First-principles data

DFT (r2SCAN) run on rhombohedral Ba₂Pt₆AlSi (R-3m) finished: color coordinate L* = 76, CIELAB a* = 1, CIELAB yellow-blue coordinate b* = -2, CIE 1976 a,b chroma = 2
DFT (r2SCAN) run on Pd4In3Ga4 (Immm) finished: color coordinate L* = 83, CIELAB a* = 2, CIELAB yellow-blue coordinate b* = 1, CIE 1976 a,b chroma = 2
DFT (r2SCAN) run on orthorhombic Pd₅CuZn₂ (Pbam) finished: color coordinate L* = 81, CIELAB a* = 0.00, CIELAB yellow-blue coordinate b* = 2, CIE 1976 a,b chroma = 2
DFT (r2SCAN) run on orthorhombic MgMnB₄ (Cmmm) finished: color coordinate L* = 75, CIELAB a* = -4, CIELAB yellow-blue coordinate b* = 4, CIE 1976 a,b chroma = 6